Computed values

| Compound | Space group | Theory | Elastic shear modulus [GPa] | Modulus of elasticity in tension [GPa] |
|---|---|---|---|---|
| tetragonal ZnGa2GeN4 | No. 121 | DFT (r2SCAN) | 108 | 273 |
| RbZr4O2N3 | R-3m | DFT (r2SCAN) | 99 | 251 |
| tetragonal BaCrO4 | No. 88 | DFT (r2SCAN) | 19 | 53 |
| tetragonal BaCuSF | No. 129 | DFT (r2SCAN) | 31 | 80 |
| rhombohedral AcSc7In8F48 | No. 148 | DFT (PBEsol) | 22 | 45 |
| monoclinic Ca2AgCd3As4 | No. 6 | DFT (r2SCAN) | 27 | 70 |
| monoclinic LaCuTeS | No. 14 | r²SCAN+rVV10 | 37 | 94 |
| orthorhombic TiRu7O16 | No. 71 | DFT (r2SCAN) | 106 | 279 |